- α-cristobalite SiO2(101) with 4.9 NH2 per nm², etch step (*O)3Si(NH2) + HF(g) + NH3(g) → (*O)2SiF(NH2) + *OH + NH3(g) (HF breaking the Si-O back bond, with NH3 as the proton's relay), 1.63 nm² cell: RPBE//r2SCAN+rVV10 (remark: r2SCAN+rVV10 missed its lab check on barriers; the surface is metastable, as it has a lower form) energy barrier from the adsorbed reactants to the transition state 1.36 eV, barrier height relative to the separated reactants 0.80 eV, reverse activation energy from an intermediate -0.01 eV
- H-covered Si(001)-(2×1) with unrebonded SB step edges, apart from the reacting sites, reaction AsH3(g) → AsH2* + H* (dissociative adsorption) at two neighbouring atoms of a step's edge (bare Si and bare Si), 4.73 nm² cell: RPBE//r2SCAN+rVV10 (remark: r2SCAN+rVV10 missed its lab check on barriers; a spin crossing wasn't calculated) activation barrier from the adsorbed state 0.05 eV, transition state energy with respect to the isolated reactants -0.01 eV, Ea,rev 1.94 eV